MgAlB4 (space group P6/mmm), Sn substituting for Al, 1 in 4 by DFT-HSE06 -> density of states within about 0.4 eV of the Fermi energy 0.076 states/eV per atom
CrB-type NiB, fluorine incorporated on the boron sublattice, sublattice concentration 1/12 by DFT-HSE06 -> density of states within about 0.4 eV of the Fermi energy 0.231 states/eV per atom
LaIrAl3(1 0 0) slab (space group I4mm), t_film = 6.4 Å by MGGAC -> work function φ 3.81 eV
Mn3PtS8 (space group R-3m), neutral manganese antisite on the sulfur site (next to 3 Mn), calculated in a cell of 24 atoms by DFT (LDA) (remark: doubtful: the moment doesn't fit the electron count, so bands are partly filled on this k-mesh) -> total spin magnetic moment of the cell 14.12 μB, max. atomic spin moment m_s 3.269 μB